- Hf2Ni4ZnIn [P-3m1], (10-10) surface, 3.6 Å film: HSE06 hybrid DFT (remark: doubtful: it includes the strain energy of another functional's geometry) surface energy 2.4 J/m²